{"formula": "Zr3Ti3GeSi2", "sg": "P-62m", "xc": "DFT-r2SCAN", "nearest neighbours (Ti–Ge) [Å]": 2.57, "nearest neighbours (Ti–Si) [Å]": 2.68, "nearest neighbours (Zr–Si) [Å]": 2.83}
{"formula": "SrCu₃O₄", "sg": "Pm3̄n, #223", "xc": "DFT-r2SCAN", "nearest neighbours (Cu–O) [Å]": 2.00, "nearest neighbours (Sr–O) [Å]": 2.45}
{"formula": "NaPu4O12", "sg": "C2/m", "xc": "DFT-r2SCAN", "nearest neighbours (Pu–O) [Å]": 1.83, "nearest neighbours (Na–O) [Å]": 2.34}
{"formula": "YCuOTe", "sg": "P4/nmm, #129", "xc": "DFT-r2SCAN", "nearest neighbours (Y–O) [Å]": 2.26, "nearest neighbours (Cu–Te) [Å]": 2.65}
{"formula": "CoAl₂Se₄", "sg": "R3̄m, #166", "xc": "r2SCAN+rVV10", "nearest neighbours (Al–Se) [Å]": 2.31, "nearest neighbours (Co–Se) [Å]": 2.56}
{"formula": "Sc2ZrCo2", "sg": "C2/c", "xc": "DFT-r2SCAN", "nearest neighbours (Co–Co) [Å]": 2.21, "nearest neighbours (Zr–Co) [Å]": 2.52, "nearest neighbours (Sc–Co) [Å]": 2.77}
{"formula": "LaSc₂Mg", "sg": "Immm, #71", "xc": "DFT-r2SCAN", "nearest neighbours (Sc–Mg) [Å]": 3.08, "nearest neighbours (La–Mg) [Å]": 3.32}
{"formula": "V₄CrFe", "sg": "P4/mmm, #123", "xc": "DFT-r2SCAN", "nearest neighbours (V–Cr) [Å]": 2.52, "nearest neighbours (V–Fe) [Å]": 2.52}
{"formula": "V2Ni3Pd2", "sg": "C2/m", "xc": "DFT-r2SCAN", "nearest neighbours (Ni–Ni) [Å]": 2.47, "nearest neighbours (V–Ni) [Å]": 2.52, "nearest neighbours (Ni–Pd) [Å]": 2.55}
{"formula": "CaAcPS", "sg": "R3m, #160", "xc": "r2SCAN+rVV10", "nearest neighbours (Ca–P) [Å]": 2.96, "nearest neighbours (Ca–S) [Å]": 2.99, "nearest neighbours (Ac–P) [Å]": 3.00}
{"formula": "Tl₂SrPuCl₈", "sg": "P2/m, #10", "xc": "r2SCAN+rVV10", "nearest neighbours (Pu–Cl) [Å]": 2.71, "nearest neighbours (Sr–Cl) [Å]": 2.96, "nearest neighbours (Tl–Cl) [Å]": 3.08}
{"formula": "Cr5Rh6Cu", "sg": "Immm", "xc": "DFT-r2SCAN", "nearest neighbours (Rh–Cu) [Å]": 2.62, "nearest neighbours (Cr–Rh) [Å]": 2.63}
{"formula": "Ni₂Pt", "sg": "I4₁/amd, #141", "xc": "DFT-r2SCAN", "nearest neighbours (Ni–Pt) [Å]": 2.55, "nearest neighbours (Ni–Ni) [Å]": 2.56}
{"formula": "BaNiAl₄", "sg": "Cmcm, #63", "xc": "DFT-r2SCAN", "nearest neighbours (Ni–Al) [Å]": 2.34, "nearest neighbours (Al–Al) [Å]": 2.61, "nearest neighbours (Ba–Al) [Å]": 3.30}
{"formula": "BaNi₄Au₈", "sg": "I4/mmm, #139", "xc": "DFT-r2SCAN", "nearest neighbours (Ni–Ni) [Å]": 2.64, "nearest neighbours (Ni–Au) [Å]": 2.66, "nearest neighbours (Ba–Au) [Å]": 3.13}
{"formula": "Sc₄IrBi", "sg": "P2₁/m, #11", "xc": "DFT-r2SCAN", "nearest neighbours (Sc–Ir) [Å]": 2.68, "nearest neighbours (Sc–Bi) [Å]": 3.01}
{"formula": "SrMnOS", "sg": "Pnma, #62", "xc": "DFT-r2SCAN", "nearest neighbours (Mn–O) [Å]": 1.96, "nearest neighbours (Sr–O) [Å]": 2.44, "nearest neighbours (Mn–S) [Å]": 2.47}
{"formula": "C₉H₁₃NO₆", "sg": "P2₁, #4", "xc": "r2SCAN+rVV10", "nearest neighbours (H–O) [Å]": 1.00, "nearest neighbours (C–H) [Å]": 1.08, "nearest neighbours (C–O) [Å]": 1.21, "nearest neighbours (C–N) [Å]": 1.39}
{"formula": "TlIn₅Se₈", "sg": "C2/m, #12", "xc": "r2SCAN+rVV10", "nearest neighbours (In–Se) [Å]": 2.54, "nearest neighbours (Tl–Se) [Å]": 3.32}
{"formula": "Na₃ScNp₂Se₆", "sg": "C2/m, #12", "xc": "r2SCAN+rVV10", "nearest neighbours (Sc–Se) [Å]": 2.75, "nearest neighbours (Np–Se) [Å]": 2.92, "nearest neighbours (Na–Se) [Å]": 2.96}
{"formula": "Ba3Al2(PO4)4", "sg": "P-1", "xc": "DFT-r2SCAN", "nearest neighbours (P–O) [Å]": 1.50, "nearest neighbours (Al–O) [Å]": 1.74, "nearest neighbours (Ba–O) [Å]": 2.64}
{"formula": "Ti₃Fe₄Ga", "sg": "P4/mmm, #123", "xc": "DFT-r2SCAN", "nearest neighbours (Fe–Ga) [Å]": 2.53, "nearest neighbours (Ti–Fe) [Å]": 2.62}
{"formula": "La₃ScS₆", "sg": "P2₁/m, #11", "xc": "r2SCAN+rVV10", "nearest neighbours (Sc–S) [Å]": 2.53, "nearest neighbours (La–S) [Å]": 2.70}
{"formula": "C₈H₂₀Br₄N₂Pb", "sg": "P2₁/c, #14", "xc": "r2SCAN+rVV10", "nearest neighbours (N–H) [Å]": 1.02, "nearest neighbours (H–C) [Å]": 1.09, "nearest neighbours (H–Br) [Å]": 2.32, "nearest neighbours (Pb–Br) [Å]": 2.99}